Q: What does DD-r2SCAN give for interstitial Mo in monoclinic HfO2 in P21/c (net spin 1 μB at charge +5 and 2 μB at charge +4) (remark: the spin is unsure; an unsure charge correction; the host also self-traps holes; such barriers missed their lab check, and real ones can be far lower)?
A: The classical capture barrier from the configuration-coordinate curves (hole capture at charge +4) is 0.11 eV and the Marcus capture barrier (hole capture at charge +4) is 0.09 eV.